| Formula | Symmetry | System | Functional | Remark | Result |
|---|---|---|---|---|---|
| Ca3Al2O6 | I4/mmm | interstitial Al, in the growth that favours it most | r2SCAN with HSE06 band edges | further charges may be stable | ΔH_f (E_F = E_VBM + E_g/2) 1.51 eV |
| RbOH | Cmc21 | (110) surface, ending in H over O | r2SCAN | - | offset of occupied surface levels above the VB edge 0.16 eV; surface LUMO depth below the bulk conduction band minimum 0.45 eV; isotropic surface stress f (tensile positive) 0.1 N/m |
| ZnBeSe2 | Pna21 | (110) surface, ending in ZnSe over ZnSe, from the bulk band edges | r2SCAN | - | E_vac − E_CBM 2.8 eV |
| orthorhombic CN4Si2 | Aea2 | interstitial tantalum | HSE06 | - | transition level (4+/3+) above E_v 0.05 eV; transition level (4+/3+) below E_c 5.74 eV; triple donor level (3+/2+) above E_v 0.52 eV; triple donor level (3+/2+) below E_c 5.27 eV; double donor level (2+/+) above E_v 1.45 eV; double donor level (2+/+) below E_c 4.34 eV |